First-principles data

According to PBEsol+D3, an atomically thin sheet of GaAlSeS (space group P3m1, trigonal) (2 monolayers) (remark: doubtful) has a CBM depth below vacuum of 3.6 eV.

According to WC, a sheet of GeAs2 has a CBM depth below vacuum of 4.0 eV.

At the HISS+SOC level, the (010) surface of ScBi3Se6 (space group P21/m) (4.0 Å film) shows a CBM depth below vacuum of 4.6 eV.

At the r2SCAN+D3(BJ) level, an atomically thin sheet of vanadium(IV) telluride (VTe2) (space group R3m, rhombohedral) (3 monolayers) (remark: doubtful) shows a CBM depth below vacuum of 5.0 eV.